First-principles data

crystal & space group & system & method & remark & result \\
\hline
amorphous oxide with a metal composition of In:Ga:Zn = 3:1:1 & - & Ga atom (with a share of the trapped electrons; neighbours O at 1.87, 1.87 and 1.92 Å; nearest metal Zn at 2.33 Å; 3.32 Å from the defect) at interstitial H (charge -1; as a hydroxyl; nearest metals In at 2.6 Å, In at 2.6 Å, In at 3.2 Å, Ga at 3.3 Å and Zn at 3.7 Å) & r2SCAN ΔSCF & not checked against measurements; a learned potential made the glass; metals trap two of the electrons, and in HSE06 such forms are almost never as stable as charge +1; without the cell's charged background, about 0.2 eV higher per unit of positive charge & Ga 2p chemical shift in binding energy, referenced to the average of all Ga sites in the defect-free film -0.77 eV \\
polar o-ZrO$_2$ with 6.25% of the cations replaced by Lu and 1.56% of the O sites left vacant as compensation & - & (111) thin film under -2% biaxial strain, one quasirandom Zr$_{30}$Lu$_2$O$_{63}$ supercell & r2SCAN+rVV10 & - & mean Bader charge on Lu atoms 2.20 e; mean Bader charge on Zr atoms 2.68 e; mean Bader charge on O atoms -1.35 e \\
isolated system of one neutral gallium atom and one neutral antimony atom & - & lowest potential curve found, separated-atom asymptote set to zero & scalar-relativistic r2SCAN & not checked against measurements & interatomic potential energy U(r) at r = 1.3 Å 42.69 eV; interatomic potential energy U(r) at r = 1.4 Å 27.36 eV; interatomic potential energy U(r) at r = 1.5 Å 17.38 eV; interatomic potential energy U(r) at r = 1.6 Å 10.78 eV; interatomic potential energy U(r) at r = 1.8 Å 3.494 eV; interatomic potential energy U(r) at r = 2 Å 0.426 eV \\
clean Ru(0001) surface & - & O atom (bonded to Ru, and to 3 Ru of the surface) of intact adsorbed RuO4, coverage = 0.99/nm2 & PBEsol ΔSCF on r2SCAN+rVV10 geometries & its lab check passed, but had no case like this; partly dissociated, with a bond stretched by over 18%; at best metastable, as a reacted form is lower & O 1s XPS peak position on a Fermi-referenced binding-energy scale calibrated with one measured line 530.74 eV \\
gas-phase reaction InEt2(hmds) + H2O → InEt(hmds)(OH) + C2H6 & - & hmds: bis(trimethylsilyl)amido & CCSD(T)//PBE0-D3(BJ) & not checked against measurements; the barrier from the reactants' complex may be much higher & one-step enthalpic barrier at 298 K, measured from the isolated reactants 58.0 kJ mol⁻¹ \\
a-InGaZnO$_4$ at a low density of 4.75 g/cm³ & - & O atom (bonded to 1 Ga and 2 Zn; 3.92 Å from the defect) at interstitial H (charge +1; as a hydroxyl; nearest metals Ga at 2.4 Å, Zn at 2.5 Å, Zn at 2.7 Å, Zn at 2.7 Å and Zn at 3.2 Å) & HSE06 on r2SCAN geometries & such values missed their lab check; a learned potential made the glass & ¹⁷O C_Q 5.58 MHz \\
HF$_2$⁻-induced splitting of Si(NH$_2$)$_3$-CH$_2$SiH$_3$ (SiCN model cluster) at its Si–C bond under aqueous conditions & - & 3 extra explicit H2O, [etchant] = 1 M, associative pathway & PBE0-D3(BJ)/SMD//B3LYP-D4 & this method missed its lab check; probably overstates the barrier, as another protonated group would leave first & Δ‡G at 25 °C (greatest increase from the reactants or any preceding local minimum, counting those off the path) 119.8 kJ mol⁻¹; log10 k (Eyring, per bond, k in s⁻¹, 25 °C, 1 M etchant) -8.2 \\
Si (elemental silicon) & - & $\mathrm{Pt_{Si}}$-$\mathrm{Ga_{Si}}$ pair, M$_{tot}$ = 0 μ_B at q = +1, M$_{tot}$ = 1 μ_B at q = 0 & HISS & from an extrapolated curve; such barriers missed their lab check, and real ones can be far lower & ΔE$_b$ for electron capture, q = +1 (classical, from potential energy curves along the configuration coordinate) 0.92 eV; classical hole trapping barrier from configuration-coordinate potential energy curves, defect charge 0 before capture 0.27 eV \\
surface reaction NiHCl* + H* ⟶ NiCl* + H$_2$* on the Al/Ni-terminated NiAl(110) slab & - & - & optB88-vdW//rev-vdW-DF2 & the same calculation in rev-vdW-DF2 missed its lab check & activation energy relative to the separately adsorbed reactants 1.08 eV \\
an N dangling bond (backed by three Ga) near the interface of Si3N4 on the polar faces of GaN & - & 0.8 Å into the GaN from interface 2, the N face, (000-1), of GaN against Si3N4, total charge 0, reaction: N• + H2 → N-H + H & r2SCAN & one path at one site in one model; the released atom ends up bonded, not free; the start is hardly a minimum; the reactants have a lower arrangement; the products have a lower arrangement; only H's modes are counted, with one too many at the saddle; not checked against measurements & vibrational zero-point term in the forward activation barrier for ¹H -0.019 eV; ZPE correction to E$_a$,fwd with D in place of H -0.014 eV; ΔZPE of the reverse barrier with hydrogen -0.286 eV; zero-point shift of the backward barrier, ²H -0.202 eV; zero-point energy correction to the reaction energy, with hydrogen 0.267 eV; zero-point energy contribution to ΔE of reaction, with deuterium 0.189 eV \\
4H-carborundum & - & $\mathrm{V_{C}}$-$\mathrm{V_{C}}$ pair, 4H polytype, charge -2, on the C site with 4 Si at 1.89 Å, atom: C with 4 Si at 1.85 to 2.25 Å, 3.0 Å from the defect & r2SCAN & the vacancy's electrons may be shared out unevenly & C Bader charge q (ground state) -2.56 e; Δq$_{Bader}$(C) relative to the pristine bulk 0.17 e \\
zero-bias MIM junction of FE Hf$_{0.5}$Zr$_{0.5}$O$_2$(001) (Pca2_1) with Mo(110) on both sides & - & 8 cation planes thick, ordered alloy, bcc Mo strained to fit the film, abrupt single-domain model, polarization counted from cubic fluorite, with 1/2 N added for each outermost cation at its top interface, polarized away from the top interface, at the interface that the polarization points away from & r2SCAN+rVV10 & not checked against measurements & number of contacts per unit area between film N and electrode Mo atoms 12.6 per nm²; shortest N(film)–Mo(electrode) distance 2.05 Å; average N–Mo contact length (N in the film, Mo in the electrode) 2.20 Å; number of contacts per unit area between film O and electrode Mo atoms 21.5 per nm²; shortest O(film)–Mo(electrode) distance 2.07 Å; average O–Mo contact length (O in the film, Mo in the electrode) 2.17 Å \\
clean (100) surface of TiN & - & N atom (bonded to 3 F, and to Ti of the surface) of intact adsorbed NF3, coverage = 0.86/nm2 & r2SCAN on r2SCAN+rVV10 geometries & at best metastable, as a reacted form is lower & ground-state QTAIM charge of N 0.79 e; Bader atomic charge q(N) in the core-hole final state, hole charge counted 0.29 e; extra electrons in the adsorbate's Bader volumes with the core hole relative to the ground state (overestimate of charge transfer) 1.21 \\
reaction of adsorbed Al(CH$_3$) with adsorbed H to form adsorbed Al and adsorbed CH$_4$ on Mo(321) & - & - & harmonic transition-state theory on optB88-vdW//rev-vdW-DF2 & the same calculation in rev-vdW-DF2 missed its lab check on barriers; a lower path, on which other bonds change too, may exist & log10 k$_{fwd}$ (s⁻¹ per site, unit coverages) at 200 °C -6.1; log10 k$_{fwd}$ (s⁻¹ per site, unit coverages) at 300 °C -2.6; log10 k$_{fwd}$ (s⁻¹ per site, unit coverages) at 400 °C -0.1; log₁₀(k_−1/s⁻¹), reverse step, per site with θ = 1 for each reacting adsorbate, T = 300 °C 0.6 \\
hydrogen interstitial defect in amorphous In-Ga-Zn oxide of metal composition In:Ga:Zn = 3:1:2 & - & structure 5, 168 atoms per cell, E$_F$ = E$_C$, μ = ½E(H$_2$) & HISS & a learned potential made the glass; the activation energy is too high, to judge by measurements & formation plus migration energy for long-range diffusion, from the lowest-energy site, charge state +1 0.49 eV \\
gas-phase reaction MoCl4(NCMe)2 → MoCl3(NCMe)2 + Cl & - & NCMe: acetonitrile & ωB97M(2)//PBE0-D3(BJ) & a ground state's spin is unsure & ΔH$_{diss}$(298 K) of the bond 284.5 kJ mol⁻¹ \\
the reaction Ta(CH3)2Cl* → Ta(CH3)Cl* + CH3* on Si-terminated TaSi2(10-12) & - & - & RPBE//rev-vdW-DF2 & the surface itself rearranges & activation energy (E$_a$) relative to the adsorbed reactant state 0.45 eV \\
β-Si$_3$N$_4$(0001) surface terminated with 6.0 OH nm⁻² and 6.0 NH nm⁻² & - & tetrakis(dimethylamido)hafnium adsorbed, supercell area of 1.50 nm² & HSE06-D3(BJ)//r2SCAN+rVV10 & not checked against measurements; the slab has a lower form & adsorption energy for molecular (undissociated) adsorption, negative if favorable -1.03 eV \\
monoclinic GaAl$_7$N$_8$ & Cm & point defect $\mathrm{Cr_{Ga}}$, atomically ordered alloy & DD-RSH-CAM & this method missed its lab check on levels & zero-phonon line for electron capture in charge state +1 3.54 eV; lattice relaxation energy for electron capture by the +1 charge state 1.01 eV; mean energy of the phonons coupled to electron capture by a center of charge +1 95 meV; lower bound on the HR factor for electron capture at charge +1 10.6; configuration-coordinate crossing-point barrier for electron capture by the +1 charge state 1.57 eV; emission peak energy for radiative electron capture in charge state +1 2.52 eV \\
clean Pt(111) surface & - & reaction Ru(dmbd)(CO)3 → Ru(CO)3* + dmbd* (Ru(dmbd)(CO)3 = tricarbonyl(2,3-dimethylbutadiene)ruthenium), supercell area of 1.07 nm² & r2SCAN+rVV10 & not checked against measurements; its electronic state is in doubt & final-state energy with products adsorbed, relative to reactants at infinite separation -2.09 eV \\
clean (110) surface of GaAs & - & surface Ga atom (bonded to 3 As, and to Br of the adsorbate; 0.2 Å below the adsorbate-free surface's top heavy atom) beside reacted HBr (split into Br (on Ga) and H (on As)), coverage = 0.74/nm2 & HSE06 ΔSCF on r2SCAN+rVV10 geometries & its lab check passed, but had no case like this; other products may be lower & Ga 2p3/2 chemical shift referenced to the substrate's own Ga 2p3/2 line -0.24 eV \\
isolated system of one neutral fluorine atom and one neutral technetium atom & - & most stable electronic state found & scalar-relativistic r2SCAN & - & gap from the lowest to the next electron configuration found with the atoms 1.2 Å apart 0.40 eV; gap from the lowest to the next electron configuration found with the atoms 1.3 Å apart 0.28 eV; gap from the lowest to the next electron configuration found with the atoms 1.4 Å apart 0.57 eV; gap from the lowest to the next electron configuration found with the atoms 1.5 Å apart 0.43 eV; gap from the lowest to the next electron configuration found with the atoms 1.6 Å apart 0.33 eV \\
P21/c ZrO$_2$ with 9.38% of the cations replaced by Ba, charge-balanced by O vacancies at 4.69% site concentration & - & fully relaxed, single Zr$_{29}$Ba$_3$O$_{61}$ SQS & LDA & not checked against measurements & mean electronic dielectric constant 5.19 \\
tetragonal TiAl$_3$ (titanium trialuminide) & I4/mmm & Hf diffusing by the vacancy mechanism, Al-site substitutional–vacancy pair, vacancy also on the Al site & r2SCAN & not checked against measurements; an upper bound; activation energies built on it missed their lab check & migration energy in the (001) plane 1.85 eV; upper limit on the migration energy for diffusion in all three dimensions 2.45 eV; peak energy of the highest impurity–vacancy exchange step, measured from the most strongly bound impurity–vacancy pair 0.91 eV \\
Ga-Zn-O in the amorphous phase (Ga:Zn at. ratio 5:1) & - & O atom (bonded to 3 Ga; 2.48 Å from the defect) at interstitial H (charge -1; as H on metal; nearest metals Ga at 1.7 Å, Ga at 2.0 Å, Ga at 2.5 Å, Zn at 2.9 Å and Ga at 3.1 Å) & r2SCAN & such values missed their lab check; a learned potential made the glass; usually not the lowest form at this charge & ¹⁷O C_Q 6.07 MHz; quadrupolar asymmetry parameter η$_Q$ 0.52 \\
Se adatom on freestanding monolayer 1T-SnSe$_2$ & - & - & rev-vdW-DF2 & not checked against measurements & binding energy of the free neutral atom to the sheet (positive if bound) 2.15 eV \\
vitreous GeS$_2$ & - & reaction Ge-S + H2O → Ge-OH + H-S of one molecule with one Ge-S bond, at a typical Ge–S–Ge linkage of 82°, breaking bond 2.26 Å, target Ge bonded to 4 S, leaving S to 2 Ge & PBE0-D3(BJ) on r2SCAN+rVV10 geometries & a learned potential made the glass & theoretical zone-center band gap of the bare supercell before adding the molecule 3.29 eV; theoretical cell bandgap at the Γ point with the molecule adjacent, prior to reaction 3.29 eV; theoretical supercell bandgap at the Γ point in the transition state 3.32 eV; theoretical HOMO–LUMO gap of the product cell at Γ 3.29 eV \\
gas-phase electron–TaHCl$_2$ collision process yielding the TaCl$_2$⁺ fragment ion, a neutral H atom and 2 free electrons & - & - & CCSD(T)//ωB97X-D3(BJ) & not checked against measurements & thermochemical threshold at 0 K 10.87 eV \\
bixbyite In2O3 & Ia-3 & interstitial H next to interstitial O, charge 0, spin 1/2, about C1 symmetry & HSE06 & this charge is never the stable one & net spin magnetization summed over all H sites 0.00 electrons; net spin magnetization summed over all In sites -0.02 electrons; net spin magnetization summed over all O sites 1.02 electrons \\
the gas-phase ion-pair formation e⁻ + iPrOH → CH3CH(CH2)OH⁺ (rearranged) + H⁻ + e⁻ & - & parent molecule: isopropanol & ωB97M-V//ωB97X-D3(BJ) & not checked against measurements & thermochemical threshold at 0 K 9.22 eV \\
amorphous oxide with a metal composition of In:Ga:Zn = 4:2:3 & - & In atom (bonded to 6 O at 2.13 to 2.27 Å), defect-free, melt-quenched sample 1 & r2SCAN & such values missed their lab check, which had only other elements; a learned potential made the glass & nuclear quadrupole interaction constant C_Q(¹¹⁵In) -119 MHz; quadrupolar asymmetry parameter η$_Q$ 0.50 \\
amorphous Al2O3 with 7.2 F per nm² & - & reaction Al* + 3 F* + CH4(g) → Al vacancy + AlF2(CH3)(g) + HF(g) at a top Al atom (originally bonded to 2 O and 2 F), 1.11 nm² cell & rev-vdW-DF2//r2SCAN+rVV10 & r2SCAN+rVV10 missed its lab check on which materials etch; one patch of a glass that a learned potential made; the surface is metastable, as it has a lower form & overall ΔE per removed atom 4.43 eV \\